* cadmium-doped GaAlAs2 (P-4m2) containing 6.8×10²⁰ cm⁻³ of substitutional Cd_Ga (6.25% of that sublattice), ordered alloy, periodic array of neutral dopants, at the undoped r2SCAN lattice, no spin-orbit coupling: r²SCAN (remark: not checked against measurements) Fermi level below the valence band edge (undoped host with as many holes in rigid bands) 0.186 eV, density of states at the Fermi level (undoped host with as many holes in rigid bands) 5.9e+21 per eV per cm³
* phosphorus-doped 2H-WSe2 (P63/mmc) at a doping level of 3.2×10²⁰ atoms/cm³ (1% Se-site substitution), bulk layered crystal, periodic array of neutral dopants, at the undoped r2SCAN+rVV10 lattice, no spin-orbit coupling: LAK on r2SCAN+rVV10 geometries (remark: not checked against measurements) Fermi level below the valence band edge (undoped host with as many holes in rigid bands) 0.207 eV, density of states at the Fermi level (undoped host with as many holes in rigid bands) 2.4e+21 per eV per cm³